DFT results

With GGA-PBEsol, we obtain for Ir4Rh5Ni (space group P4/mmm) a net magnetic moment of 0.00 μB per atom.